Computed values

Crystal & Case & Method & Remark & Result \\
\hline
clean Cu(111) & ordered monolayer of the thiol C6H6S (R-SH → RS* + ½ H2, R = phenyl) & r2SCAN+rVV10 on rev-vdW-DF2 geometries & this kind of calculation missed its lab check; without the metal adatoms that real thiolates bind & packing density with the lowest energy per molecule among 3.64, 4.55 and 5.21 3.64 molecules/nm² \\
clean α-Al$_2$O$_3$(0001) surface & ordered monolayer of the carboxylic acid C5H10O2 (R-COOH → RCOO* + H*, R = butyl, H* on a surface anion) & rev-vdW-DF2 & this kind of calculation missed its lab check; at one density or more, a surface atom has sunk, which raises the work function, and another form may be as low & packing density with the lowest energy per molecule among 2.56, 3.41 and 5.11 2.56 molecules/nm² \\
pristine m-HfO$_2$($\bar{1}$11) & ordered monolayer of the thiol C8H18S (R-SH → RS* + H*, R = octyl, H* on a surface anion) & optB88-vdW on rev-vdW-DF2 geometries & this kind of calculation missed its lab check; at one density or more, protons moved, so the layer isn't quite the equation's product & grafting density that minimizes the energy per molecule (candidates 2.29 and 4.58) 2.29 molecules/nm² \\
pristine Cu$_2$O(111) & ordered monolayer of the carboxylic acid C13H10O2 (R-COOH → RCOO* + H*, R = biphenyl-4-yl, H* on a surface anion) & rev-vdW-DF2 & this kind of calculation missed its lab check; a non-stoichiometric surface may be more stable; at one density or more, not every molecule is bonded to the surface; at one density or more, protons moved, so the layer isn't quite the equation's product; at one density or more, includes a rearrangement of the surface & grafting density that minimizes the energy per molecule (candidates 3.23 and 4.84) 3.23 molecules/nm² \\